First-principles data

Formula  Symmetry  System  Functional  Remark  Result
ZnO (zinc oxide)  -  F(O), charge state +1  r2SCAN  -  on-site force constant of F (softest direction) 4.1 eV/Å²; on-site force constant of F (intermediate direction) 4.4 eV/Å²; on-site force constant of F (stiffest direction) 4.4 eV/Å²
gas-phase dissociative ionization e⁻ + SH(OEt) → S(OEt)⁺ + H + 2 e⁻  -  -  B2GP-PLYP-D3(BJ)//ωB97X-D3(BJ)  not checked against measurements  thermochemical threshold energy at 0 K 11.71 eV
Ir(CH3C(O)CC(CH3)O)(CO)2 adsorbed on Ir(111) precovered with 5.6 CO per nm²  -  1.61 nm² cell  RPBE//rev-vdW-DF2  the same calculation in rev-vdW-DF2 missed its lab check on clean surfaces  formation energy (against Ir(s), CH4(g), H2O(g) and H2(g)) 11.49 eV; change in adsorption energy from the clean surface (positive if weaker) 1.40 eV
gas-phase dissociative electron attachment e⁻ + HfCl4(NHMe2) → HfCl3(NHMe2) + Cl⁻  -  -  B2GP-PLYP-D3(BJ)//ωB97X-D3(BJ)  not checked against measurements  thermochemical threshold energy at 0 K 1.68 eV
the reaction NH3* → NH2* + H* on Ru(0001) precovered with 2.0 CH2CHCHCH2 per nm²  -  1.02 nm² cell  harmonic transition-state theory on optB88-vdW//rev-vdW-DF2  the same calculation in rev-vdW-DF2 missed its lab check on clean surfaces' barriers; any barrier to entering the layer is left out  log10 of the reaction probability per collision from the gas (300 °C, if the layer doesn't block it) -4.3
amorphous In-Ga-Zn oxide (In:Ga:Zn = 1:1:2)  -  O atom (bonded to 1 In and 2 Zn; 3.05 Å from the defect) at an O vacancy (charge 0; the missing O was bonded to 1 In, 1 Ga and 2 Zn; nearest metals Ga at 1.7 Å, Zn at 1.7 Å, In at 1.8 Å, Zn at 2.3 Å and In at 3.4 Å)  r2SCAN  such values missed their lab check; a learned potential made the glass  quadrupole coupling C_Q of ¹⁷O -3.24 MHz; field-gradient asymmetry η 0.48
α-quartz SiO2  P3221  Pt on Si's site, in its lowest form at each charge  HSEsol  not checked against measurements  relaxation volume (charge 0) 28.3 Å³
Ni(iPr-amd)2 adsorbed on Al/Ni-terminated NiAl(110) precovered with 21.9 Ni per nm²  -  1.64 nm² cell, iPr-amd: N,N'-diisopropylacetamidinate  rev-vdW-DF2  this method missed its lab check on clean surfaces; it binds differently on the clean surface  change in adsorption energy from the clean surface (positive if weaker) -1.60 eV
CuAl₂ (copper dialuminide)  I4/mcm, tetragonal  silicon diffusion by exchange with a vacancy, substitutional on the Al site, paired with V_Al  r2SCAN  not checked against measurements; an upper bound; activation energies built on it missed their lab check  migration barrier (in all three dimensions) 0.87 eV; top of the highest hop in which the guest moves (above the lowest guest-vacancy pair) 0.76 eV
two-quintuple-layer α-In₂Se₃ slab (tetrahedral sides away from the van der Waals gap) during interlayer slip from AbBcA-BaCcB to AbBcA-CbAaC  -  stacking listed bottom to top, anions in uppercase  LDA  not checked against measurements; a layer's own planes slip at some shifts, so it may keep its form only by symmetry; the LDA lacks long-range dispersion  interlayer binding energy 11.53 meV/Å²
RuO₄(ads) → RuO₃(ads) + O(ads) on RuAl(100) (Al termination, Ru precoverage 22.3 nm⁻²)  -  surface cell area 1.07 nm²  rev-vdW-DF2  this method missed its lab check on clean surfaces' barriers; the surface itself rearranges; the layer rearranges into a lower form than its reference; the layer is metastable  energy of the transition state relative to the gas-phase reactant -7.58 eV; energy of the transition state less that on the clean surface, both relative to the gas -0.45 eV
2H-phase WS₂ (P63/mmc) with 2% V-for-W substitution (dopant concentration 3.7×10²⁰ cm⁻³)  -  bulk layered host at its undoped r2SCAN+rVV10 lattice constants, regularly spaced neutral dopants, without spin-orbit effects  LAK on r²SCAN+rVV10 geometries  not checked against measurements  number of free holes per dopant 1
AlH2(iPr-amd) adsorbed on Co(0001)  -  iPr-amd: N,N'-diisopropylacetamidinate  optB88-vdW//rev-vdW-DF2  the same calculation in rev-vdW-DF2 missed its lab check  adsorption energy (negative if bound) -2.15 eV; formation energy (against Al(s), CH4(g), NH3(g) and H2(g)) 3.79 eV
polar dissociation of an isolated MoF₅ molecule to MoF₄⁺ and F⁻ by electron impact  -  -  B2GP-PLYP-D3(BJ)//ωB97X-D3(BJ)  not checked against measurements  thermochemical threshold energy at 0 K 10.12 eV
gas-phase reaction Al(CH3CH(CH2)CH3)2Cp → Al(CH3CH(CH2)CH3)Cp + CH3CH(CH2)CH3  -  -  a collision-limit estimate on ωB97M-V//PBE0-D3(BJ) with Lindemann falloff  not checked against measurements  log10 of an upper bound on the rate constant in s⁻¹ (300 °C, in 100 Pa of N2) -8.5
gas-phase elimination of atomic fluorine from GeF₂Cl⁺ yielding GeFCl⁺  -  -  ωB97M-V//ωB97X-D3(BJ)  not checked against measurements  dissociation energy at 0 K 4.28 eV